Calculated properties

At the transition-state theory with Eckart tunneling on ωB97M-V//ωB97X-D3(BJ) level, the gas-phase protolysis MoCp2Cl2 + N2H4 → Mo(NH2NH)CpCl2 + CpH (remark: this method missed its lab check on rates; needs a change of spin, so may be far slower; a far lower saddle may exist) shows a log10 k (k in cm³ molecule⁻¹ s⁻¹, 100 °C, triplet path, high-pressure limit) of -28.3, a log10 k (k in cm³ molecule⁻¹ s⁻¹, 200 °C, triplet path, high-pressure limit) of -25.4, a log10 k (k in cm³ molecule⁻¹ s⁻¹, 300 °C, triplet path, high-pressure limit) of -23.4 and a log10 k (k in cm³ molecule⁻¹ s⁻¹, 400 °C, triplet path, high-pressure limit) of -22.1.
At the transition-state theory with Eckart tunneling on PW6B95-D3(BJ)//ωB97X-D3(BJ) level, the gas-phase protolysis MnCp2 + HI → MnCpI + CpH (remark: the same calculation in ωB97M-V missed its lab check on rates; a ground state's spin is unsure) shows a log10 of the high-pressure-limit rate constant (cm³ molecule⁻¹ s⁻¹) at 100 °C of -15.2, a log10 of the high-pressure-limit rate constant (cm³ molecule⁻¹ s⁻¹) at 200 °C of -14.8, a log10 of the high-pressure-limit rate constant (cm³ molecule⁻¹ s⁻¹) at 300 °C of -14.4 and a log10 of the high-pressure-limit rate constant (cm³ molecule⁻¹ s⁻¹) at 400 °C of -14.1.
According to transition-state theory with Eckart tunneling on PW6B95-D3(BJ)//ωB97X-D3(BJ) (ωB97X-V for some structures), the gas-phase reaction MoOCl4 + Si(OCH3)(OSiH3)3 → Mo(OSi(OSiH3)3)(CH3O)Cl4 (second reactant: a molecular model of a methoxy group; surface modeled: silica) (remark: not checked against measurements) has a log10 of the high-pressure-limit rate constant (cm³ molecule⁻¹ s⁻¹) at 100 °C of -24.9, a log10 of the high-pressure-limit rate constant (cm³ molecule⁻¹ s⁻¹) at 200 °C of -23.3, a log10 of the high-pressure-limit rate constant (cm³ molecule⁻¹ s⁻¹) at 300 °C of -22.3 and a log10 of the high-pressure-limit rate constant (cm³ molecule⁻¹ s⁻¹) at 400 °C of -21.5.
According to transition-state theory with Eckart tunneling on PW6B95-D3(BJ)//ωB97X-D3(BJ), the protonolysis reaction NbI₅ + CH₃CH(CH₃)OH → Nb(CH₃CH(CH₃)O)I4 + HI in the gas phase (remark: the same calculation in ωB97M-V missed its lab check on rates) has a log10 of the high-pressure-limit rate constant (cm³ molecule⁻¹ s⁻¹) at 100 °C of -16.0, a log10 of the high-pressure-limit rate constant (cm³ molecule⁻¹ s⁻¹) at 200 °C of -15.9, a log10 of the high-pressure-limit rate constant (cm³ molecule⁻¹ s⁻¹) at 300 °C of -15.9 and a log10 of the high-pressure-limit rate constant (cm³ molecule⁻¹ s⁻¹) at 400 °C of -15.8.
At the transition-state theory with Eckart tunneling on CCSD(T)//ωB97X-D3(BJ) level, the protonolysis reaction SiF₄(g) + (CH₃)₂NNH₂(g) → SiF₃NHN(CH₃)₂(g) + HF(g) (remark: the same calculation in ωB97M-V missed its lab check on rates) shows a log10 of the high-pressure-limit rate constant (cm³ molecule⁻¹ s⁻¹) at 100 °C of -30.8, a log10 of the high-pressure-limit rate constant (cm³ molecule⁻¹ s⁻¹) at 200 °C of -27.4, a log10 of the high-pressure-limit rate constant (cm³ molecule⁻¹ s⁻¹) at 300 °C of -25.1 and a log10 of the high-pressure-limit rate constant (cm³ molecule⁻¹ s⁻¹) at 400 °C of -23.5.
At the transition-state theory with Eckart tunneling on PW6B95-D3(BJ)//ωB97X-D3(BJ) level, the vapor-phase ligand metathesis of MoBr₄ with BCl₃ giving MoBr₃Cl and BBrCl₂ (remark: not checked against measurements; one step's saddle wasn't found in DFT) shows a log10 of the high-pressure-limit rate constant (cm³ molecule⁻¹ s⁻¹) at 100 °C of -17.6, a log10 of the high-pressure-limit rate constant (cm³ molecule⁻¹ s⁻¹) at 200 °C of -16.9, a log10 of the high-pressure-limit rate constant (cm³ molecule⁻¹ s⁻¹) at 300 °C of -16.4 and a log10 of the high-pressure-limit rate constant (cm³ molecule⁻¹ s⁻¹) at 400 °C of -16.0.
At the transition-state theory with Eckart tunneling on r2SCAN-D4//ωB97X-D3(BJ) level, the gas-phase reaction WCl5 + Si(NH2)(OSiH3)3 → W(NHSi(OSiH3)3)Cl4 + HCl (second reactant: a molecular model of an amino group on oxide; surface modeled: silicon oxynitride) (remark: not checked against measurements; strong spin-orbit coupling is left out) shows a log10 of the high-pressure-limit rate constant (cm³ molecule⁻¹ s⁻¹) at 100 °C of -17.4, a log10 of the high-pressure-limit rate constant (cm³ molecule⁻¹ s⁻¹) at 200 °C of -17.3, a log10 of the high-pressure-limit rate constant (cm³ molecule⁻¹ s⁻¹) at 300 °C of -17.2 and a log10 of the high-pressure-limit rate constant (cm³ molecule⁻¹ s⁻¹) at 400 °C of -17.1.
At the transition-state theory with Eckart tunneling on CCSD(T)//ωB97X-D3(BJ) level, the vapor-phase ligand metathesis of AlH₂(CH₃) with SiH₄ giving AlH₃ and SiH₃CH₃ (remark: not checked against measurements) shows a log10 of the high-pressure-limit rate constant (cm³ molecule⁻¹ s⁻¹) at 100 °C of -27.6, a log10 of the high-pressure-limit rate constant (cm³ molecule⁻¹ s⁻¹) at 200 °C of -24.6, a log10 of the high-pressure-limit rate constant (cm³ molecule⁻¹ s⁻¹) at 300 °C of -22.6 and a log10 of the high-pressure-limit rate constant (cm³ molecule⁻¹ s⁻¹) at 400 °C of -21.2.
At the transition-state theory with Eckart tunneling on r2SCAN-D4//ωB97X-D3(BJ) level, the gas-phase ligand exchange CrO2Cl2 + Al(N(CH3)2)3 → CrO2(N(CH3)2)Cl + Al(N(CH3)2)2Cl (remark: not checked against measurements; part of the path wasn't followed, so the barrier may be higher; overstated, as the saddle lies below the reactants) shows a log10 of the high-pressure-limit rate constant (cm³ molecule⁻¹ s⁻¹) at 100 °C of -9.7, a log10 of the high-pressure-limit rate constant (cm³ molecule⁻¹ s⁻¹) at 200 °C of -10.4, a log10 of the high-pressure-limit rate constant (cm³ molecule⁻¹ s⁻¹) at 300 °C of -11.3 and a log10 of the high-pressure-limit rate constant (cm³ molecule⁻¹ s⁻¹) at 400 °C of -11.9.
According to transition-state theory with Eckart tunneling on PBE0-D3(BJ)//ωB97X-D3(BJ), the Rh(PF₃)₄ + H₂ abstraction channel of the gas-phase H + RhH(PF₃)₄ reaction (remark: not checked against measurements) has a log10 of the high-pressure-limit rate constant (cm³ molecule⁻¹ s⁻¹) at 100 °C of -10.0, a log10 of the high-pressure-limit rate constant (cm³ molecule⁻¹ s⁻¹) at 200 °C of -10.1, a log10 of the high-pressure-limit rate constant (cm³ molecule⁻¹ s⁻¹) at 300 °C of -10.1 and a log10 of the high-pressure-limit rate constant (cm³ molecule⁻¹ s⁻¹) at 400 °C of -10.1.
At the transition-state theory with Eckart tunneling on PBE0-D3(BJ)//ωB97X-D3(BJ) level, the gas-phase oxidative addition of SiH₂Cl₂ to IrCl₃ to form Ir(SiH₂Cl)Cl₄ (remark: the same calculation in ωB97M-V missed its lab check on rates; overstated, as the saddle lies below the reactants; may be far slower at low pressure; strong spin-orbit coupling is left out) shows a log10 of the high-pressure-limit rate constant (cm³ molecule⁻¹ s⁻¹) at 100 °C of -13.3, a log10 of the high-pressure-limit rate constant (cm³ molecule⁻¹ s⁻¹) at 200 °C of -13.7, a log10 of the high-pressure-limit rate constant (cm³ molecule⁻¹ s⁻¹) at 300 °C of -14.0 and a log10 of the high-pressure-limit rate constant (cm³ molecule⁻¹ s⁻¹) at 400 °C of -14.1.
According to transition-state theory with Eckart tunneling on CCSD(T)//ωB97X-D3(BJ), the protonolysis reaction SiH₃N(CH₃)₂(g) + PH₃(g) → CH₃N(CH₃)SiH₂PH₂(g) + H₂(g) (remark: the same calculation in ωB97M-V missed its lab check on rates) has a log10 of the high-pressure-limit rate constant (cm³ molecule⁻¹ s⁻¹) at 100 °C of -45.6, a log10 of the high-pressure-limit rate constant (cm³ molecule⁻¹ s⁻¹) at 200 °C of -39.1, a log10 of the high-pressure-limit rate constant (cm³ molecule⁻¹ s⁻¹) at 300 °C of -34.8 and a log10 of the high-pressure-limit rate constant (cm³ molecule⁻¹ s⁻¹) at 400 °C of -31.7.